a free-standing (-111) film of 6 cation layers cut from monoclinic (P21/c) HfO2, bare, doped with 2 La for Hf and 1 O vacancy per 44 Å² cell, dopants in the second cation layer by PBEsol on r2SCAN+rVV10 geometries (remark: not checked against measurements) -> solution energy (taking up hexagonal La2O3 and giving off monoclinic HfO2) 0.757 eV per La, change on doping in the vacuum-level step (face near the dopants minus far face) -0.76 eV